Calculated properties

- hydroxylated rutile SnO2(110), with 4.7 terminal OH and 4.7 bridging OH per nm², reaction O-H* + Sn(OMe)4 → O-Sn(OMe)3* + MeOH (first ligand exchange), 1.29 nm² cell: r2SCAN+rVV10 (remark: other bonds change too; sensitive to the slab's thickness) Sn-O internuclear distance across the new bond in the optimized product structure 2.01 angstrom